Simulation summary

rigid-ion Morse (force field) run on SrCaZr2O6 (Pmn21) finished: energy of mixing from SrZrO3 and CaZrO3 in the Pnma structure = 12.66 meV/atom